Computed values

Compound & Functional & Remark & Result \\
\hline
Mo$_{0.5}$W$_{0.5}$Te$_2$/In2Se3-oct heterobilayer & HSE06 with r2SCAN's spin-orbit shift & unreliable, as it has next to no gap & calculated energy gap of In$_2$Se$_3$-oct 1.504 eV; calculated energy gap of Mo$_{0.5}$W$_{0.5}$Te$_2$ 1.286 eV \\
HgI2 on GaS & HSE06 with r2SCAN's spin-orbit shift & - & calculated energy gap of GaS 3.297 eV; calculated energy gap of HgI$_2$ 2.560 eV \\
platinum ditelluride/MoSTe heterobilayer & HSE06 with r2SCAN's spin-orbit shift & - & calculated energy gap of MoSTe 1.490 eV; calculated energy gap of PtTe$_2$ 0.646 eV \\
tellurium dioxide/tungsten disulfide heterobilayer & HSE06 with r2SCAN's spin-orbit shift & - & calculated energy gap of WS$_2$ 2.044 eV; calculated energy gap of TeO$_2$ 3.665 eV \\
MoSTe/tungsten diselenide heterobilayer & HSE06 with r2SCAN's spin-orbit shift & - & calculated energy gap of WSe$_2$ 1.720 eV; calculated energy gap of MoSTe 1.490 eV \\
Mo$_{0.25}$W$_{0.75}$S$_2$/WSTe heterobilayer & HSE06 with r2SCAN's spin-orbit shift & - & calculated energy gap of WSTe 1.649 eV; calculated energy gap of Mo$_{0.25}$W$_{0.75}$S$_2$ 2.048 eV \\
In2Se3-oct/cadmium iodide heterobilayer & HSE06 with r2SCAN's spin-orbit shift & - & calculated energy gap of CdI$_2$ 3.116 eV; calculated energy gap of In$_2$Se$_3$-oct 1.504 eV \\
WSeTe/Mo$_{0.25}$W$_{0.75}$S$_2$ heterobilayer & HSE06 with r2SCAN's spin-orbit shift & - & calculated energy gap of Mo$_{0.25}$W$_{0.75}$S$_2$ 2.048 eV; calculated energy gap of WSeTe 1.493 eV \\
arsenene/Sb$_2$Te$_2$Se heterobilayer & HSE06 with r2SCAN's spin-orbit shift & - & calculated energy gap of Sb$_2$Te$_2$Se 0.762 eV; calculated energy gap of arsenene 2.117 eV \\
hafnium disulfide/MoSSe heterobilayer & HSE06 with r2SCAN's spin-orbit shift & - & calculated energy gap of MoSSe 1.938 eV; calculated energy gap of HfS$_2$ 2.007 eV \\
PdSe2 on HfSe2 & HSE06 with r2SCAN's spin-orbit shift & - & calculated energy gap of HfSe$_2$ 1.132 eV; calculated energy gap of PdSe$_2$ 2.252 eV \\
tungsten ditelluride/Mo$_{0.75}$W$_{0.25}$Te$_2$ heterobilayer & HSE06 with r2SCAN's spin-orbit shift & - & calculated energy gap of Mo$_{0.75}$W$_{0.25}$Te$_2$ 1.328 eV; calculated energy gap of WTe$_2$ 1.139 eV \\